Compound	System	Method	Remark	Result
amorphous SiO$_{2}$ with 4.1 OH/nm²	reaction [C2H3O2]* + WCl5 → Cl* + [C2H3O2]WCl4 at a full inhibitor layer of acetic acid (bound by AcOH + OH* → C2H3O2* + H2O; 3.4 per nm²), less one molecule per cell,, 1.45 nm² cell, gas at 10 Pa	transition-state theory on r2SCAN+rVV10	not checked against measurements; an unconfirmed saddle; one patch of a glass that a learned potential made; the slab has a lower form; with estimated vibrations	log10 of the net rate per site in s⁻¹, ignoring competing reactions (250 °C) -5.5; log10 of the net rate per site in s⁻¹, ignoring competing reactions (400 °C) -4.5; log10 of the net rate per site in s⁻¹, ignoring competing reactions (550 °C) -3.8
bare ruthenium(0001)	reaction HfCp2Cl2 → Hf(C5H5)2Cl* + Cl* (HfCp2Cl2 = dichlorobis(cyclopentadienyl)hafnium) at a full inhibitor layer of butanethiol (bound by BuSH → C4H9S* + ½ H2; 5.7 per nm²), less one molecule per cell,, 1.57 nm² cell, gas at 10 Pa	transition-state theory on optB88-vdW//r2SCAN+rVV10	not checked against measurements; a product has no bond to the surface, and might desorb; its electronic state is in doubt; the product can fall back, so it assumes a further step that takes 1 s; with estimated vibrations	log10 of the net rate per site in s⁻¹, ignoring competing reactions (150 °C) -21.1; log10 of the net rate per site in s⁻¹, ignoring competing reactions (250 °C) -17.6; log10 of the net rate per site in s⁻¹, ignoring competing reactions (350 °C) -16.5
bare (100) face of TiN	reaction [C6H5N]H* + WF6 → [C6H5N]WF5* + HF at a full inhibitor layer of aniline (bound by aniline → C6H6N* + ½ H2; 4.5 per nm²), less one molecule per cell,, 1.78 nm² cell, gas at 10 Pa	transition-state theory on rev-vdW-DF2//r2SCAN+rVV10	not checked against measurements; from a constrained structure, not a true saddle; the adsorbed precursor is ionized, so this holds only at about one per cell; the top may be a constrained point on the way into the layer; with estimated vibrations	log10 of the net rate per site in s⁻¹, ignoring competing reactions (250 °C) -0.7; log10 of the net rate per site in s⁻¹, ignoring competing reactions (400 °C) -0.8; log10 of the net rate per site in s⁻¹, ignoring competing reactions (550 °C) -0.8
amorphous HfO$_{2}$ with 6.7 OH/nm²	reaction C4H10N* + H* → BuNH2 at a full inhibitor layer of butylamine (bound by BuNH2 + OH* → C4H10N* + H2O; 4.2 per nm²), 1.19 nm² cell	transition-state theory on HSE06-D3(BJ)//r2SCAN+rVV10	r2SCAN+rVV10 missed its lab check on layers' densities and losses; one patch of a glass that a learned potential made	log10 of the net rate per site in s⁻¹, ignoring competing reactions (150 °C) 5.2; log10 of the net rate per site in s⁻¹, ignoring competing reactions (250 °C) 6.7; log10 of the net rate per site in s⁻¹, ignoring competing reactions (350 °C) 7.6; log10 of the net rate per site in s⁻¹, ignoring competing reactions (450 °C) 8.3
amorphous Al$_{2}$O$_{3}$ with 7.2 OH/nm²	reaction C4H12NOSi* + H2 → C4H13NOSi + H* at a full inhibitor layer of bis(dimethylamino)dimethylsilane (bound by SiMe2(NMe2)2 + H* → SiC4H12N* + C2H7N; 1.8 per nm²), 1.11 nm² cell, gas at 10 Pa	transition-state theory on optB88-vdW//r2SCAN+rVV10	r2SCAN+rVV10 missed its lab check on layers' densities and losses; an unconfirmed saddle; one patch of a glass that a learned potential made; the slab has a lower form; with estimated vibrations	log10 of the net rate per site in s⁻¹, ignoring competing reactions (150 °C) -21.8; log10 of the net rate per site in s⁻¹, ignoring competing reactions (250 °C) -16.4; log10 of the net rate per site in s⁻¹, ignoring competing reactions (350 °C) -13.1; log10 of the net rate per site in s⁻¹, ignoring competing reactions (450 °C) -10.8
amorphous Si3N4 with 4.3 NH2 and 4.3 NH per nm²	reaction N-H* + TiCl4 → N-TiCl3* + HCl at a full inhibitor layer of acetic acid (bound by AcOH + NH2* → C2H3O2* + NH3; 4.3 per nm²), less one molecule per cell,, 1.16 nm² cell, gas at 10 Pa	transition-state theory on rev-vdW-DF2//r2SCAN+rVV10	not checked against measurements; its edge-sharing tetrahedra may be unusually reactive; one patch of a glass that a learned potential made; the slab has a lower form; with estimated vibrations	log10 of the net rate per site in s⁻¹, ignoring competing reactions (150 °C) -1.7; log10 of the net rate per site in s⁻¹, ignoring competing reactions (250 °C) -0.7; log10 of the net rate per site in s⁻¹, ignoring competing reactions (350 °C) -0.6
bare copper(111)	reaction RuO4 → RuO3* + O* at a full inhibitor layer of 1,2,4-triazole (bound by triazole → C2H2N3* + ½ H2; 5.4 per nm²), less one molecule per cell,, 1.48 nm² cell, gas at 10 Pa	transition-state theory on optB88-vdW//r2SCAN+rVV10	not checked against measurements; an unconfirmed saddle; the inhibitors move aside, over an unknown barrier; the product can fall back, so it assumes a further step that takes 1 s; with estimated vibrations	log10 of the net rate per site in s⁻¹, ignoring competing reactions (150 °C) -9.7; log10 of the net rate per site in s⁻¹, ignoring competing reactions (250 °C) -7.7; log10 of the net rate per site in s⁻¹, ignoring competing reactions (350 °C) -6.3
bare tungsten(110)	reaction [C6H5N]H* + Hf(OiPr)4 → [C6H5N]Hf(OiPr)3* + iPrOH (Hf(OiPr)4 = tetraisopropoxohafnium) at a full inhibitor layer of aniline (bound by aniline → C6H6N* + ½ H2; 2.0 per nm²), 1.48 nm² cell, gas at 10 Pa	transition-state theory on rev-vdW-DF2//r2SCAN+rVV10	not checked against measurements; with estimated vibrations	log10 of the net rate per site in s⁻¹, ignoring competing reactions (150 °C) 4.1; log10 of the net rate per site in s⁻¹, ignoring competing reactions (250 °C) 3.6; log10 of the net rate per site in s⁻¹, ignoring competing reactions (350 °C) 2.2